DFT results

| Formula | Space group | Case | Method | Surface energy per unit area [J/m^2] |
|---|---|---|---|---|
| WTl$_2$Cl$_4$Br$_2$ | C2/m | (001) slab, 11.4 Å thin film | PBEsol | 0.06 |
| alpha-lithium oxide | - | (110) slab, 14.6 Å thin film | HSE06 | 1.01 |